Computed values

| crystal | case | theory | remark | result |
|---|---|---|---|---|
| baddeleyite-type HfO<sub>2</sub> | La–Cu complex (La<sub>Hf</sub>–Cu<sub>i</sub>), ground-state structure at each charge state q | HSE06 | not checked against measurements | lowest principal elastic dipole moment at charge 0 (positive sign: defect expands the lattice) 18.7 eV; intermediate eigenvalue of the elastic dipole tensor in charge state 0 (positive for lattice expansion) 22.8 eV; largest principal value of the elastic dipole tensor in charge state 0 (positive for lattice expansion) 34.1 eV |
| single Mg atom adsorbed on Rh(110) | - | transition-state theory on r2SCAN+rVV10 with PBEsol's prefactor | this method missed its lab check on barriers; the slab's magnetism may be an artefact | hop frequency per pathway in the easiest direction at 25 °C 1.1e+09 s⁻¹; hop frequency per pathway in the easiest direction at 100 °C 5.4e+09 s⁻¹; hop frequency per pathway in the easiest direction at 250 °C 3.2e+10 s⁻¹; hop frequency per pathway in the easiest direction at 400 °C 8.6e+10 s⁻¹ |
| the reaction CH3OH* → CH3* + OH* on Ir(211) precovered with 1.6 acac per nm² | 1.82 nm² cell, acac: acetylacetonate | harmonic transition-state theory on optB88-vdW//rev-vdW-DF2 | the same calculation in rev-vdW-DF2 missed its lab check on clean surfaces' barriers; the layer has a lower arrangement that the search missed; the barrier may be too high, as the path starts above the reactants' lowest state; the search may have missed a lower arrangement of the layer | log10 of the forward rate constant in s⁻¹ at 200 °C -4.9; log10 of the forward rate constant in s⁻¹ at 300 °C -1.8; log10 of the forward rate constant in s⁻¹ at 400 °C 0.5; base-10 logarithm of the per-site reverse rate constant in s⁻¹ at 300 °C and unit coverages -10.3; log10 γ (reaction probability per gas-phase collision with the surface, no blocking by the layer, 300 °C) -9.4 |
| N_O defect near the interface between amorphous Al<sub>2</sub>O<sub>3</sub> and the amorphous InGaZnO<sub>4</sub> beneath it | layer: amorphous InGaZnO<sub>4</sub>, distance from interface 2: 2.7 Å, bonded atoms: 1 Ga + 2 In + 1 Zn | HISS | one site in one model; a metastable level in HSE06; the glass itself may hold the carrier; includes a wider rearrangement of the stack; the same calculation in HSE06 missed its lab check | +2/+1 CTL referenced to the VBM of amorphous InGaZnO<sub>4</sub> 2.70 eV; +1/0 CTL referenced to the VBM of amorphous InGaZnO<sub>4</sub> 3.35 eV |
| monoclinic Ga<sub>2</sub>O<sub>3</sub> | Zn–Zn complex (Zn<sub>Ga</sub>–Zn<sub>Ga</sub>), ground-state structure at each charge state q | r2SCAN | the pair may not be bound; not checked against measurements | minimum eigenvalue of the elastic dipole tensor P(q = -2), electron chemical potential at the VBM (positive for a defect that expands the host) 6.3 eV; elastic dipole P<sub>mid</sub> (intermediate eigenvalue, positive for outward expansion of the crystal), charge -2, E<sub>F</sub> = VBM 6.5 eV; P<sub>1</sub> in the -2 charge state for E<sub>F</sub> = E<sub>v</sub> (elastic dipole principal values ordered P<sub>1</sub> ≥ P<sub>2</sub> ≥ P<sub>3</sub>, positive for dilatation of the crystal) 7.9 eV |
| a-InGaO (In:Ga = 3:1) | In atom (bonded to 5 O; 3.79 Å from the defect) at an O vacancy (charge 0; the missing O was bonded to 3 In; nearest metals In at 1.6 Å, In at 1.8 Å, In at 2.3 Å, Ga at 3.6 Å and In at 3.8 Å) | r2SCAN | not checked against measurements; a learned potential made the glass; with the core hole its sign may differ | In 1s BE shift (initial state only) vs. mean In BE of the defect-free film -0.21 eV; In 1s binding energy shift in the initial-state approximation, relative to the same atom without the defect 0.17 eV |
| clean Mo(110) | ordered monolayer of the sulfonic acid C10H5F17O3S (R-SO3H → RSO3* + ½ H2, R = 1H,1H,2H,2H-perfluorodecyl) | BEEF-vdW on rev-vdW-DF2 geometries | not checked against measurements; a small difference, which magnifies errors | reaction energy per additional molecule as coverage goes from 2.38 to 2.86 nm⁻² (negative if favourable) -3.3 eV; reaction energy per additional molecule as coverage goes from 2.86 to 3.58 nm⁻² (negative if favourable) -3.5 eV |
| hexagonal La<sub>2</sub>O<sub>3</sub> | N–N complex (N<sub>O</sub>–N<sub>O</sub>), charge +3, spin 1/2, on the O site with 4 La at a mean 2.39 Å and the O site with 4 La at a mean 2.39 Å, about Ci symmetry, nucleus: La with 6 O at 2.34 to 2.64 Å and 1 N at 2.99 Å, 2.99 Å from the atom with the most spin, mean of 2 alike | HSE06 | the isotropic part lacks core polarization | ¹³⁹La isotropic hyperfine coupling constant -3.43 MHz; b(¹³⁹La) (A∥ = a<sub>iso</sub> + 2b) -0.24 MHz |
| wurtzite AlN | Y–N complex (Y<sub>Al</sub>–N<sub>i</sub>), charge -3, atom: Y with 5 N at 2.13 to 2.40 Å, part of the defect | r2SCAN | - | ground-state Bader charge of Y 1.93 e |
| hydroxylated rutile SnO<sub>2</sub>(110) with 4.7 terminal OH and 4.7 bridging OH per nm² | reaction O-H* + Sn(iPr)(NMe2)3 → O-Sn(iPr)(NMe2)2* + HNMe2 (first ligand exchange), slab model with a 1.29 nm² lateral cell | rev-vdW-DF2//r2SCAN+rVV10 | not checked against measurements; sensitive to the slab's thickness | precursor-state adsorption energy before reaction (negative = bound) -1.07 eV; ΔE<sub>rxn</sub> from the separated reactants to the separated products, at the most favourable site found -1.10 eV |
| third transition state in the aqueous cleavage of the Ge-Ge bond of GeH(OH)2-GeH3 (a cluster model of germanium) by OH⁻ with N(CH3)4⁺ | 3 further explicit waters, etchant at 1 mol/L, its parts already together, associative path; at this point: H transfer | B3LYP-D4/C-PCM | - | Ge–Ge distance to the leaving group 4.231 Å; magnitude of the imaginary frequency ν‡ 1387 cm-1 |
| (OH + H)/Ge(100)-(2×1) (one pair per dimer, all OH on one side of the row) | N atom (in C9H17N2Zr; bonded to 2 C and Zr; accepting an H bond from O; one of 2 alike) of the adsorbed product of the step O-H* + ZrCp(NMe2)3 → O-Zr(C5H5)(NMe2)2* + HNMe2, surface coverage 0.78 nm⁻² | r2SCAN ΔSCF on r2SCAN+rVV10 geometries | not checked against measurements; the product may have lower forms | N 1s core-level binding-energy shift relative to N bonded to 2 C and Zr in gaseous ZrCp(NMe2)3, averaged over 3 such atoms -0.46 eV; initial-state part of the N 1s shift (relative to N bonded to 2 C and Zr in gaseous ZrCp(NMe2)3, a mean over 3 such atoms) 0.65 eV; final-state (screening) part of the N 1s shift (relative to N bonded to 2 C and Zr in gaseous ZrCp(NMe2)3, a mean over 3 such atoms) -1.11 eV |
| OH/Si(111) (1 ML, atop) | In atom (in C2H6In; bonded to 2 C, and to O of the surface) of reacted InMe3 (split into C2H7InO (with OH from the slab, with no bond to the surface) and CH3 (on Si)), surface coverage 0.87 nm⁻² | HSE06 ΔSCF on r2SCAN+rVV10 geometries | not checked against measurements; an idealized termination; other products may be lower; less sure, as electrons probably drifted into a level that the hole pulls down | In 3d5/2 CLS w.r.t. In bound to 3 C in gaseous Me3In -0.23 eV |
| otherwise adsorbate-free β2(2×4) InAs(001) | reaction Cl* → Cl(g) (desorption of a radical) at a surface As atom, a neighbouring As bears nothing, the dimer is a top one, 2.96 nm² cell | HSE06-D3(BJ)//r2SCAN+rVV10 | not checked against measurements | energy change on desorption 2.04 eV |
| amorphous SiO2 on amorphous InGaZnO4 | O atom (bonded to 1 H at 0.97 Å, 1 Ga at 1.89 Å and 1 In at 2.22 Å; bonded to the added H; 6.3 Å into the amorphous InGaZnO4 from the interface) at C on O's site with added H (charge +7; 4.5 Å into the amorphous InGaZnO4 from the interface) in a stack | r2SCAN ΔSCF on HSE06 geometries | atoms' shifts narrowly missed their lab check; one small model of the interface; includes a wider rearrangement of the stack; an unsure alignment; atoms move off their sites | E<sub>B</sub>(O 1s, with defect) − E<sub>B</sub>(O 1s, same atom without defect) 1.91 eV |
| clean RuAl(110) | Ru atom (bonded to 6 C, and to 2 Ru and 2 Al of the surface) of intact adsorbed RuCp2, surface coverage 1.00 nm⁻² | r2SCAN on r2SCAN+rVV10 geometries | partly dissociated, with a bond stretched by over 18%; at best metastable, as a reacted form is lower | ground-state Bader charge of Ru -0.15 e; QTAIM charge of Ru in the presence of the core hole, including the hole's charge -0.38 e; ΔN<sub>Bader</sub> of the adsorbate (core-hole state minus ground state, overestimates charge transfer) 1.06 |